First-principles data

With r²SCAN, we obtain for Hf₂Ni₂Pt in #127 a L* (CIELAB colour) of 77, a CIE a* of 2, a yellowness (b*) of 8 and a CIELAB chroma of 8. Calculations on CuScAs₂O₇ in #5 with r²SCAN yield a magnitude of e²qQ/h at the Sc site of 10.8 MHz, a highest NQR transition frequency for Sc of 2.32 MHz, an electric field gradient Vzz at As of 11.4 ×10²¹ V/m², a (Vxx − Vyy)/Vzz at the As site of 0.02, a magnitude of e²qQ/h at the As site of 85.6 MHz and a highest NQR transition frequency for As of 42.8 MHz.